Computed values

AlB4N5 (I-4m2, No. 119), +2% axial strain in the [110] direction / GFN1-xTB (tight binding) / strain energy E_s: 3.940 meV atom⁻¹ / uniaxial tensile stress (negative in compression): 9.209 GPa
Pd4Y3LaO10 (Pm, No. 6), (001)-plane biaxial strain: -1.2% / PET-MAD-S 1.6 (machine-learned potential) / strain energy E_s: 2.704 meV atom⁻¹ / mean in-plane stress (negative in compression): -2.902 GPa
Al3InSb2As2 (Cm, No. 8), (010)-plane biaxial strain: +1.6% / PET-MAD-S 1.6+D3(BJ) (machine-learned potential) / strain energy E_s: 4.900 meV atom⁻¹ / mean in-plane stress (negative in compression): 1.788 GPa
MgSnSe2 (P6_3mc, No. 186), +0.8% axial strain in the [1-100] direction / rVV10 / strain energy E_s: 0.182 meV atom⁻¹ / uniaxial tensile stress (negative in compression): 0.239 GPa
cubic Na3Sb (Fm-3m, No. 225), ε = +1% along [001], all other strain components zero / DFT (LDA) / strain energy E_s: 0.219 meV atom⁻¹ / uniaxial tensile stress (negative in compression): 0.299 GPa
ordered ZnS0.5Te0.5 (P-4m2, No. 115), -0.8% axial strain in the [001] direction / DFT-r2SCAN / strain energy E_s: 0.223 meV atom⁻¹ / uniaxial tensile stress (negative in compression): -0.347 GPa
α-Pd3Nb, (110) in-plane biaxial strain of -1.5%, no out-of-plane cell relaxation / PET-OMat-S (machine-learned potential) / strain energy E_s: 10.45 meV atom⁻¹ / mean in-plane stress (negative in compression): -7.244 GPa
ordered Cd0.75Zn0.25O (Pm, No. 6), [001], [010] shear strain component = +3.6% / DFT-PBEsol / strain energy E_s: 1.112 meV atom⁻¹ / τ_shear: 0.671 GPa
Mo4Ta (I4/m, No. 87), (001)-plane biaxial strain: +2.4% / EAM (force field) / strain energy E_s: 23.85 meV atom⁻¹ / mean in-plane stress (negative in compression): 9.664 GPa
CaSr2O3 (P-3m1, No. 164), (0001)-plane biaxial strain: +1% / rSCAN / strain energy E_s: 1.772 meV atom⁻¹ / mean in-plane stress (negative in compression): 1.966 GPa
chalcopyrite ZnSiP2 (I-42d, No. 122), (001)-plane biaxial strain: +0.5% / SOGGA11 / strain energy E_s: 0.264 meV atom⁻¹ / mean in-plane stress (negative in compression): 0.544 GPa
AlAgCo2 (P3m1, No. 156), +2% axial strain in the [1-100] direction / EAM (force field) / strain energy E_s: 2.182 meV atom⁻¹ / uniaxial tensile stress (negative in compression): 2.500 GPa